According to r2SCAN, rhombohedral AlAu₃Sc₄ (R3̄m) has a density of states at the Fermi level with spin-orbit coupling of 0.54 per eV per atom.
According to r2SCAN, Au3Ga2Sn (Pmma) has a density of states at the Fermi level with spin-orbit coupling of 0.32 per eV per atom.
At the r2SCAN level, tetragonal AuPdSc (I4mm) shows a density of states at the Fermi level with spin-orbit coupling of 0.54 per eV per atom.
According to r2SCAN+rVV10, monoclinic Br₈Tl₂U (C2/m) has a density of states at the Fermi level with spin-orbit coupling of 0.18 per eV per atom.
According to r2SCAN, monoclinic AuGa₄In (C2/m) has a density of states at the Fermi level with spin-orbit coupling of 0.38 per eV per atom.
According to r2SCAN+rVV10, monoclinic Cs₂Pd₂Se₄U (C2/m) has a density of states at the Fermi level with spin-orbit coupling of 0.67 per eV per atom.
At the r2SCAN level, monoclinic Ca₂GaPt (P2₁/m) shows a density of states at the Fermi level with spin-orbit coupling of 0.66 per eV per atom.
At the r2SCAN+U level, PbNiPuO6 (P-31c) shows a density of states at the Fermi level with spin-orbit coupling of 0.20 per eV per atom.